First-principles data

We ran PBEsol on r²SCAN geometries on an Nb atom occupying an W site in amorphous W64B20N16 (arithmetic mean over sites) (remark: not checked against measurements; a learned potential made the glass; sites were chosen for an easy hop of the host's atom) and found that its attractive interaction energy with a neighbouring W vacancy (negative if repulsive) is 0.46 eV, its E_m (hop into adjacent W vacancy) is 0.46 eV and its Q − Q_self for the vacancy hop, with W as the self-diffusing atom (barrier difference less binding) is -0.73 eV.
We ran PBEsol + defect scattering theory on interstitial N next to a vacancy of Al in AuAl2 (Fm-3m) (remark: not checked against measurements; spin-orbit coupling would change it; only metastable, as the same atoms are lower as a pair) and found that its Δρ_0/c in the dilute limit is 22.1 μΩ cm per at.%.
When an O atom (bonded to 1 In and 2 Ga; 2.92 Å from the defect) at an O vacancy (charge +2; the missing O was bonded to 2 In and 2 Ga; nearest metals Ga at 2.3 Å, In at 2.4 Å, Ga at 2.4 Å, In at 2.4 Å and Ga at 3.3 Å) in a-InGaO (In:Ga = 1:2) is calculated with HSE06 on r²SCAN geometries (remark: such values missed their lab check; a learned potential made the glass), the NQCC C_Q for ¹⁷O is 5.57 MHz.
We ran PBEsol on HSE06 geometries on a defect pair of Si incorporated on the Ga sublattice and Ti incorporated on the Ga sublattice in monoclinic gallium oxide (charge +1, spin 1/2, on the Ga site with 4 O at a mean 1.84 Å and the Ga site with 6 O at a mean 2.00 Å, about Cs symmetry, nucleus: Ti with 6 O at 1.96 to 2.14 Å, part of the defect and with the most spin) (remark: transition-metal guests' couplings missed their lab check; the orbital term is left out, and may be large) and found that its A_dip(⁴⁷Ti) (A∥ = A_iso + 2A_dip) is 11.9 MHz.
We ran PBEsol on a suspended (111)-oriented film, 3 nm in thickness, of cubic cobalt (Co) (Fm-3m) (15-layer slab at 300 K, current in the [10-1] direction, from site projections within atomic spheres) and found that its G_layer/G_total (ballistic, layer 7 from the top) is 7.2 % and its G_layer/G_total (ballistic, layer 8 from the top) is 6.6 %.
We ran RPBE//r²SCAN+rVV10 on the reaction Si-H* + InMe3 → Si-InMe2* + CH4 (ligand exchange on a hydrogen-ended surface) on (2×1)-reconstructed Si0.5Ge0.5(100) surface with each dimer atom capped by a single hydrogen atom (1.22 nm² supercell) (remark: not checked against measurements; one random arrangement of the alloy) and found that its reactant adsorption energy (negative if bound) is 0.34 eV, its reaction energy ΔE, separated reactants → separated products is -0.75 eV, its reaction energy ΔE, separated reactants → adsorbed products (before desorption) is -0.68 eV and its energy needed to release the adsorbed product into the gas phase is -0.07 eV.
When the reaction Si2Cl6 → SiCl3* + SiCl3* (dissociative adsorption; SiCl3 = trichlorosilyl) on bare AlN(10-10) facet (0.93 nm² supercell) is calculated with r²SCAN+rVV10, the ZPE(product) − ZPE(separated reactants) is 0.02 eV.
When an O atom (bonded to 2 Ga and 1 Zn; 3.81 Å from the defect) at interstitial H (charge -1; as H on metal; nearest metals Zn at 1.7 Å, Zn at 1.7 Å, Ga at 2.6 Å, Ga at 3.0 Å and Zn at 3.4 Å) in amorphous Ga-Zn oxide (Ga:Zn = 1:1) is calculated with LAK on r²SCAN geometries (remark: such values missed their lab check; a learned potential made the glass; the structure isn't a minimum in HSE06; usually not the lowest form at this charge), the NQCC C_Q for ¹⁷O is 5.27 MHz.